Computed values

Calculations on B3N2As (C2/m) with PBE yield a formation energy of -0.4 eV per atom.